Simulation summary

Compound, Space group, Case, Method, Result
Zr5Te4, I4/m, -1.6% biaxial strain in the (001) plane, r2SCAN, average DOS within approximately ±0.2 eV of the Fermi level 0.550 states/eV per atom; elastic strain energy 5.642 meV per atom; average in-plane stress (tensile positive) -2.297 GPa
In3Ga3P5As, P3m1, -1% uniaxial strain along [1-100], PBEsol, elastic strain energy 0.775 meV per atom; σ_uniaxial (tensile > 0) -1.015 GPa
Ti5Al3C, P63/mcm, -, PET-OMAD-S (machine-learned potential), V/N 14.9 Å³/atom
SrAg2Al2, P4/nmm, -, HSE06, calculated band gap 0.00 eV
CoBiO3, Pm-3m, -, HSE06, magnetic moment per atom 0.00 μ_B/atom
Ti2TaMoC3, P-1, P-1 order with 60% unlike pairs, PET-MAD-S 1.6 (machine-learned potential), "E_rel (reference: P-1 ordering, 80% unlike pairs) -5.484 meV per atom"
Ti2AlSi2, Immm, -, MACE-MPA-0 (machine-learned potential), lowest zone-center optical phonon frequency (negative if imaginary) 122.3 cm^-1
CaMg2Ag4, I4/mmm, -, SevenNet-0 (machine-learned potential), bulk modulus B 56 GPa